First-principles data

Calculations on Fe2CoPtB2 (Fmm2) with DFT-PBEsol yield a total magnetic moment per atom of 0.87 Bohr magnetons per atom. With DFT-PBEsol, we obtain for PtAu3 (P4/mmm) a density of states within about 0.2 eV of the Fermi energy of 0.407 states/eV per atom and an average electron speed at the Fermi level of 8.068 10⁵ m/s.